crystal & symmetry & functional & result \\
\hline
IrLaI & P-3m1, trigonal & r2SCAN+rVV10 & ε2 at 3 eV excluding the intraband (Drude) term 12; ε2 at 5 eV excluding the intraband (Drude) term 7.7 \\
VMnFe2 & F-43m & r2SCAN & ε2 at 0.5 eV excluding the intraband (Drude) term 50; ε2 at 0.75 eV excluding the intraband (Drude) term 45; ε2 at 1 eV excluding the intraband (Drude) term 34; ε2 at 1.25 eV excluding the intraband (Drude) term 29; ε2 at 1.5 eV excluding the intraband (Drude) term 29; ε2 at 2 eV excluding the intraband (Drude) term 29 \\
Sn3Pt5Ba & Cmcm, orthorhombic & r2SCAN & ε2 at 0.5 eV excluding the intraband (Drude) term 70; ε2 at 0.75 eV excluding the intraband (Drude) term 52; ε2 at 1 eV excluding the intraband (Drude) term 35; ε2 at 1.25 eV excluding the intraband (Drude) term 27; ε2 at 1.5 eV excluding the intraband (Drude) term 23; ε2 at 2 eV excluding the intraband (Drude) term 16 \\
AgCu3Ba2As4 & P-4m2, tetragonal & r2SCAN & ε2 at 0.5 eV excluding the intraband (Drude) term 51; ε2 at 0.75 eV excluding the intraband (Drude) term 30; ε2 at 1 eV excluding the intraband (Drude) term 11; ε2 at 1.25 eV excluding the intraband (Drude) term 6.6; ε2 at 1.5 eV excluding the intraband (Drude) term 5.9; ε2 at 2 eV excluding the intraband (Drude) term 4.1 \\
Cu2PtY6 & Immm, orthorhombic & r2SCAN & ε2 at 3 eV excluding the intraband (Drude) term 6.8; ε2 at 5 eV excluding the intraband (Drude) term 6.2 \\
AlIn2La3 & P-3m1, trigonal & r2SCAN & ε2 at 3 eV excluding the intraband (Drude) term 9.9; ε2 at 5 eV excluding the intraband (Drude) term 5.3 \\
Ca6Sb3O2 & I4/mmm & r2SCAN+rVV10 & ε2 at 0.5 eV excluding the intraband (Drude) term 14; ε2 at 0.75 eV excluding the intraband (Drude) term 5.0; ε2 at 1 eV excluding the intraband (Drude) term 2.2; ε2 at 1.25 eV excluding the intraband (Drude) term 0.95; ε2 at 1.5 eV excluding the intraband (Drude) term 0.32; ε2 at 2 eV excluding the intraband (Drude) term 0.15 \\
MnTbSi & P4/nmm, tetragonal & r2SCAN & ε2 at 0.5 eV excluding the intraband (Drude) term 27; ε2 at 0.75 eV excluding the intraband (Drude) term 24; ε2 at 1 eV excluding the intraband (Drude) term 26; ε2 at 1.25 eV excluding the intraband (Drude) term 23; ε2 at 1.5 eV excluding the intraband (Drude) term 20; ε2 at 2 eV excluding the intraband (Drude) term 20 \\
CdPtCa & Pnma, orthorhombic & r2SCAN & ε2 at 3 eV excluding the intraband (Drude) term 9.5; ε2 at 5 eV excluding the intraband (Drude) term 3.6 \\
Sc2ZrGaC & P4/mmm & r2SCAN & ε2 at 0.5 eV excluding the intraband (Drude) term 0.98; ε2 at 0.75 eV excluding the intraband (Drude) term 0.57; ε2 at 1 eV excluding the intraband (Drude) term 1.6; ε2 at 1.25 eV excluding the intraband (Drude) term 7.0; ε2 at 1.5 eV excluding the intraband (Drude) term 14; ε2 at 2 eV excluding the intraband (Drude) term 21 \\
Ni4Cu5 & I4/mmm & r2SCAN & ε2 at 3 eV excluding the intraband (Drude) term 11; ε2 at 5 eV excluding the intraband (Drude) term 4.7 \\
Al2Nb3HfC2 & P3m1, trigonal & r2SCAN & ε2 at 3 eV excluding the intraband (Drude) term 17; ε2 at 5 eV excluding the intraband (Drude) term 11 \\